Simulation summary

Task: estimate the r²SCAN (VASP, on a learned potential's structure, coarse mesh) result for a (10-13) ruthenium grain boundary in its second structural form with one S atom each on the spacious and tight substitutional sites.
Answer: segregation energy per defect -1.66 eV and boundary energy -1.21 J/m²

Q: What does r2SCAN give for a Σ19(331) grain boundary in Cu with S in hole 1 and S in hole 2, in a 2-fold cell?
A: The segregation energy per defect is -0.92 eV, the boundary energy is -0.143 J/m² and the excess volume is 1.23 Å.